Simulation summary

* VAg2CsSe3S [Ama2, No. 40]: r2SCAN meta-GGA cell volume per atom 29.9 Å³ per atom